Simulation summary

Compound & Symmetry & Method & Remark & Result \\
\hline
Cu3Au-type Pt3Ti & - & r²SCAN, for the best-conducting or the mean polarisation & above a zero of ε1 at 0.38 eV that is too damped to count & ħω_p of the lowest plasmon (most conductive polarisation or polarisation average) 21.89 eV \\
monoclinic Cs2W2O7 (cesium ditungstate) & P2_1/c & DFT-r2SCAN & - & formation enthalpy -2.37 eV/atom \\
orthorhombic BrIN2Ti2 & Pmm2 & DFT-r2SCAN & - & computed E_gap 0.14 eV \\
trigonal F6LiNaZr & P-31m & DFT-r2SCAN & - & calculated density 3.52 g/cm^3; energy above the convex hull of competing phases 23 meV atom⁻¹; atomization energy per atom 5.16 eV/atom \\
monoclinic CaC (calcium monocarbide) & C2/m & DFT-r2SCAN & - & calculated density 1.92 g/cm^3; energy above the convex hull of competing phases 116 meV atom⁻¹; atomization energy per atom 4.97 eV/atom; DOS at EF 0.49 per eV per atom \\
cubic BiRhY & F-43m & linear response in PBEsol & - & electron-phonon mass enhancement parameter λ 0.53 \\
tetragonal Lu2OsSc2 & I4/mmm & DFT-PBEsol & - & net spin moment 0.00 μ_B/atom \\
monoclinic GeNaNbO5 & Cc & r²SCAN+rVV10 & - & computed direct band gap 3.65 eV \\
orthorhombic Br3InLi2 & Cmcm & r²SCAN+rVV10 & - & V/N 24.4 A^3/atom \\
orthorhombic LaRh & Pnma & DFT-PBEsol & - & calculated density 8.87 g/cm^3; DOS at EF 0.38 per eV per atom \\
tetragonal NaAlI4 (sodium aluminum iodide) & I-4 & r²SCAN+rVV10 & - & net spin moment 0.00 μ_B/atom \\
Li10Hf2MoN8 & P21/m & DFT-r2SCAN & - & calculated density 5.07 g/cm^3; atomization energy per atom 4.51 eV/atom \\